Task: estimate the r2SCAN+U result for rhombohedral MgMnO<sub>8</sub>Ti<sub>3</sub> (space group R3m, #160).
Answer: shear modulus 50 GPa and modulus of elasticity in tension 133 GPa

Task: estimate the DFT (r2SCAN) result for IrSbS3 (space group Pnma).
Answer: shear modulus 38 GPa and modulus of elasticity in tension 93 GPa

Q: What does DFT (r2SCAN) give for Na5NiO4 (space group Pbca)?
A: The shear modulus is 21 GPa and the modulus of elasticity in tension is 54 GPa.

Task: estimate the DFT (r2SCAN) result for millerite (NiS) (space group R3m).
Answer: shear modulus 65 GPa and modulus of elasticity in tension 150 GPa

Task: estimate the r2SCAN+rVV10 result for trigonal In<sub>2</sub>Se<sub>3</sub>Sn (space group P3m1, #156).
Answer: shear modulus 13 GPa and modulus of elasticity in tension 34 GPa

Q: What does DFT (r2SCAN) give for rhombohedral BaP<sub>2</sub>Th (space group R-3m, #166)?
A: The shear modulus is 41 GPa and the modulus of elasticity in tension is 101 GPa.

Q: What does DFT (r2SCAN) give for rhombohedral BiTe<sub>2</sub>Tl (space group R3m, #160)?
A: The shear modulus is 15 GPa and the modulus of elasticity in tension is 37 GPa.

Task: estimate the DFT (r2SCAN) result for hexagonal AgPt (space group P-6m2, #187).
Answer: shear modulus 59 GPa and modulus of elasticity in tension 160 GPa

Task: estimate the DFT (PBEsol) result for trigonal Co<sub>2</sub>Ni<sub>2</sub>Si<sub>5</sub>Zn (space group P-3m1, #164).
Answer: shear modulus 82 GPa and modulus of elasticity in tension 213 GPa

Q: What does DFT (r2SCAN) give for trigonal AgCu<sub>2</sub>S<sub>6</sub>Sc<sub>3</sub> (space group P31m, #157)?
A: The shear modulus is 29 GPa and the modulus of elasticity in tension is 78 GPa.

Q: What does DFT (r2SCAN) give for tetragonal Li<sub>2</sub>N<sub>4</sub>SSi (space group I-4, #82)?
A: The shear modulus is 97 GPa and the modulus of elasticity in tension is 234 GPa.

Q: What does DFT (r2SCAN) give for orthorhombic Ni<sub>4</sub>TiZr<sub>7</sub> (space group Imma, #74)?
A: The shear modulus is 28 GPa and the modulus of elasticity in tension is 79 GPa.

Task: estimate the DFT (r2SCAN) result for orthorhombic GeO<sub>6</sub>Re<sub>2</sub> (space group Pbcn, #60).
Answer: shear modulus 147 GPa and modulus of elasticity in tension 372 GPa

Q: What does r2SCAN+rVV10 give for orthorhombic Ba<sub>2</sub>N<sub>3</sub>P (space group Cmce, #64)?
A: The shear modulus is 42 GPa and the modulus of elasticity in tension is 109 GPa.

Q: What does r2SCAN+rVV10 give for BeGeP2 (space group I-42d)?
A: The shear modulus is 71 GPa and the modulus of elasticity in tension is 170 GPa.

Q: What does DFT (r2SCAN) give for tetragonal AlGa<sub>3</sub>P<sub>4</sub> (space group I-42m, #121)?
A: The shear modulus is 56 GPa and the modulus of elasticity in tension is 139 GPa.